Computed values

Nb2RuIrO8 (Imm2) was studied in HSE06 (remark: doubtful: it includes the strain energy of another functional's geometry), where its heat of formation equals -2.0 eV atom⁻¹. Ni8IrTa2 (C2/m) was studied in PBEsol, where its bulk modulus B0 equals 248 GPa. Within PBEsol, Rb2PbBr4 (C2/m) (remark: doubtful) is found to have a CBM effective mass of 0.59 mₑ. Within HSE06, Al5Ta (R32) is found to have a calculated band gap Eg of 0.0 eV. Within MACE-MPA-0 (machine-learned potential), RuMo7 (Im-3m) is found to have a bulk modulus B0 of 292 GPa. Within GLLB-SC, HfSeI2 (R3m) is found to have a hole effective mass (harmonic mean over directions) of 2.260 mₑ. Within PET-OMat-S (machine-learned potential), Ni3PdIr3Fe7 (P4mm) is found to have a bulk modulus B0 of 189 GPa. In the lab, SnTe (Fm-3m) shows a formation enthalpy of -61.1 kJ/mol (cubic). rock salt stannous telluride (Fm-3m) was studied in LDA, where its heat of formation equals -0.2 eV atom⁻¹.